First-principles data

Co2Fe3Ni7 (space group Pmm2), +3.6% biaxial strain in the (001) plane
functional: DFT-PBEsol
electronic density of states near the Fermi level (within about 0.4 eV): 0.874 states/eV per atom
spin polarisation in the vicinity of the Fermi level: -55.24 %
maximum atom-resolved spin moment: 2.863 μ_B
strain energy: 20.65 meV atom⁻¹
avg. in-plane stress (+ = tension): 8.059 GPa

C2NbTa (space group P-6), at 5 GPa
functional: DFT-PBE
electronic density of states near the Fermi level (within about 0.4 eV): 0.528 states/eV per atom

CaCo4O8 (space group R-3m), +2% uniaxial strain along [0001], other dimensions held
functional: DFT-PBEsol
remark: doubtful
electronic density of states near the Fermi level (within about 0.4 eV): 0.567 states/eV per atom

Mn3ZnC (space group Pm-3m), no spin
functional: DFT-PBEsol
electronic density of states near the Fermi level (within about 0.4 eV): 1.549 states/eV per atom

MnFe2Pt9 (space group P4/mmm)
functional: DFT-PBE
electronic density of states near the Fermi level (within about 0.4 eV): 0.925 states/eV per atom
spin polarisation in the vicinity of the Fermi level: -19.78 %
maximum atom-resolved spin moment: 3.703 μ_B

CrN2W (space group P-6m2)
functional: DFT-PBEsol
electronic density of states near the Fermi level (within about 0.4 eV): 0.767 states/eV per atom

Pd8Ge3Si (space group Pmm2)
functional: revTPSS
electronic density of states near the Fermi level (within about 0.4 eV): 0.443 states/eV per atom

FeMn2Ni12Pt (space group Pmmm)
functional: DFT-PBEsol
electronic density of states near the Fermi level (within about 0.4 eV): 1.135 states/eV per atom
spin polarisation in the vicinity of the Fermi level: -25.74 %
maximum atom-resolved spin moment: 3.202 μ_B

CoNi4Si10 (space group I4/m), +1.5% shear strain between [001] and [100]
functional: DFT (LDA)
electronic density of states near the Fermi level (within about 0.4 eV): 0.223 states/eV per atom
strain energy: 1.058 meV atom⁻¹
τ: 1.782 GPa

TaW3S4Se4 (space group P3m1)
functional: DFT-r2SCAN
remark: doubtful
electronic density of states near the Fermi level (within about 0.4 eV): 0.181 states/eV per atom

Si10VW4 (space group I4/mmm), at 6 GPa
functional: DFT-PBE
electronic density of states near the Fermi level (within about 0.4 eV): 0.206 states/eV per atom

Sn4S5Te3 (space group Cm)
functional: AM05
electronic density of states near the Fermi level (within about 0.4 eV): 0.265 states/eV per atom

Co7Mo3Nb3 (space group R3m), +2% uniaxial strain along [0001], other dimensions held
functional: DFT-PBEsol
electronic density of states near the Fermi level (within about 0.4 eV): 1.206 states/eV per atom

MoSe3Te5W3 (space group Pm), +1.6% uniaxial strain along [010], other dimensions held
functional: DFT-r2SCAN
electronic density of states near the Fermi level (within about 0.4 eV): 0.222 states/eV per atom

MoNbTe8W2 (space group Pmm2)
functional: optB86b-vdW
remark: doubtful
electronic density of states near the Fermi level (within about 0.4 eV): 0.312 states/eV per atom

Mo2ReS8Zr (space group P3m1), -2.4% biaxial strain in the (0001) plane
functional: optB88-vdW
electronic density of states near the Fermi level (within about 0.4 eV): 0.319 states/eV per atom